GGA-PBEsol gives TiAl2 (space group Cmmm) (+2.25% shear strain between [001] and [010]) a reflectance at 589 nm of 55.96 %, a refractive index at 589 nm of 3.103, an extinction coefficient at 589 nm of 3.369, a refractive index at 193 nm of 1.175 and an extinction coefficient at 193 nm of 3.157.
r²SCAN gives Mg₃Lu₄Ga (space group P4/mmm, No. 123) (on the lattice of Mg3Y4Ga) a reflectance at 589 nm of 58.49 %, a refractive index at 589 nm of 2.117, an extinction coefficient at 589 nm of 3.268, a refractive index at 193 nm of 0.983 and an extinction coefficient at 193 nm of 1.944.
GGA-PBEsol gives Zn2AuGaSe4 (space group Amm2) a reflectance at 589 nm of 26.34 %, a refractive index at 589 nm of 2.906, an extinction coefficient at 589 nm of 0.724, a refractive index at 193 nm of 1.938 and an extinction coefficient at 193 nm of 2.258.
GGA-PBEsol gives Ag₆ZnGa (space group P6̄m2, No. 187) (at 6 GPa) a reflectance at 589 nm of 81.65 %, a refractive index at 589 nm of 0.933, an extinction coefficient at 589 nm of 4.075, a refractive index at 193 nm of 1.035 and an extinction coefficient at 193 nm of 1.535.
GGA-PBEsol gives TiRu6Al (space group Pmm2) a reflectance at 589 nm of 67.48 %, a refractive index at 589 nm of 4.217, an extinction coefficient at 589 nm of 4.965, a refractive index at 193 nm of 0.814 and an extinction coefficient at 193 nm of 2.498.
GGA-PBEsol gives HgS (space group P6₃/mmc, No. 194) a reflectance at 589 nm of 27.14 %, a refractive index at 589 nm of 2.826, an extinction coefficient at 589 nm of 0.936, a refractive index at 193 nm of 1.853 and an extinction coefficient at 193 nm of 1.590. When HgS (cinnabar) is measured, the refractive index is 2.905 (at 589 nm, birefringent crystal).
SCAN+rVV10 gives Hf3IrAu2Al3 (space group P-62m) (at 12 GPa) a reflectance at 589 nm of 50.47 %, a refractive index at 589 nm of 3.350, an extinction coefficient at 589 nm of 2.852, a refractive index at 193 nm of 1.944 and an extinction coefficient at 193 nm of 2.049.
r²SCAN gives NbCrIr₆ (space group P4/mmm, No. 123) a reflectance at 589 nm of 61.40 %, a refractive index at 589 nm of 4.890, an extinction coefficient at 589 nm of 3.998, a refractive index at 193 nm of 1.029 and an extinction coefficient at 193 nm of 2.333.